Computed values

- scandium trialuminide (Al3Sc) in Pm-3m, free-standing [111] nanowire (d = 2.15 nm), 151 atoms per unit cell, composition Al113Sc38: PBEsol on rescaled r2SCAN geometries g(EF), electronic density of states per atom at the Fermi level 0.455 states/(eV atom)
- amorphous solid Ta36Ti54N10, melt-and-quench method: GGA-PBEsol (remark: a learned potential made the glass) electronic DOS N(εF) per atom 1.1 states/(eV atom)
- amorphous solid Mo36Si24N40, melt-and-quench method: GGA-PBEsol (remark: a learned potential made the glass) electronic DOS N(εF) per atom 0.38 states/(eV atom)
- titanium disilicide (TiSi2) in Cmcm, free-standing [100] nanowire (d = 0.45 nm), 4 atoms per unit cell, composition TiSi3: r²SCAN (remark: partly reconstructed from the ideal cut; magnetic here, unlike the bulk, perhaps spuriously) g(EF), electronic density of states per atom at the Fermi level 0.392 states/(eV atom)
- NiAl in Pm-3m, randomly placed P atoms on Al sites, 2.8 per 100 lattice sites, or 6% of the Al sites: LDA on PBEsol geometries g(EF), electronic density of states per atom at the Fermi level 0.38 states/(eV atom)
- palladium monosilicide (PdSi) in Pnma, freestanding 1.84-nm-thick (001)-oriented thin film, 24 atomic layers, Si termination top and bottom, bulk-truncated d12(Si–Pd) = 0.73 Å: RPBE on rescaled r2SCAN geometries g(EF), electronic density of states per atom at the Fermi level 0.343 states/(eV atom)
- tantalum nitride (TaN) in Fm-3m, freestanding 1.76-nm-thick (100)-oriented thin film, thickness of 8 atomic planes: PBEsol + non-self-consistent spin-orbit coupling on rescaled r2SCAN geometries g(EF), electronic density of states per atom at the Fermi level 0.369 states/(eV atom)
- molybdenum disilicide (MoSi2) in I4/mmm, freestanding 2.27-nm-thick (110)-oriented thin film, thickness of 10 atomic planes: PBEsol on rescaled r2SCAN geometries g(EF), electronic density of states per atom at the Fermi level 0.290 states/(eV atom)